First-principles data

r2SCAN+U run on SrSnVO5 (space group C2/c) finished: energy offset ΔE to the next same-spin valence band = 2.21 eV
DFT-r2SCAN run on SrYPdSe3 (space group Cmcm) finished: Sr 4d partial density of states at the Fermi level per eV per Sr atom = 0.11, Y 4d partial density of states at the Fermi level per eV per Y atom = 0.21, Pd 4d partial density of states at the Fermi level per eV per Pd atom = 1.47, Se 4p partial density of states at the Fermi level per eV per Se atom = 0.64